- sapphire (Al2O3), Os substituting for Al, charge +3, spin 1, about C1 symmetry, nucleus: O with 1 Os at 1.83 Å and 3 Al at 1.93 to 2.17 Å, 1.83 Å from the atom with the most spin: r²SCAN on HSE06 geometries (remark: in a test radical the isotropic part was over 25% off the all-electron value) ¹⁷O hyperfine coupling (Axx + Ayy + Azz)/3 -6.44 MHz, anisotropic ¹⁷O hyperfine coupling constant b (A∥ = a + 2b) -8.33 MHz
- baddeleyite-type HfO2, defect pair of In substituting for Hf and N substituting for O, charge +3, spin 1/2, on the O site with 3 Hf at a mean 2.08 Å, about C1 symmetry, nucleus: O with 4 Hf at 2.11 to 2.26 Å, 2.52 Å from the atom with the most spin: PBEsol on HSE06 geometries ¹⁷O hyperfine coupling (Axx + Ayy + Azz)/3 -9.11 MHz, anisotropic ¹⁷O hyperfine coupling constant b (A∥ = a + 2b) -3.66 MHz, ¹⁷O nuclear quadrupole coupling e²Qq/h -1.04 MHz, spin density integrated over the atom's Voronoi cell 0.022 electrons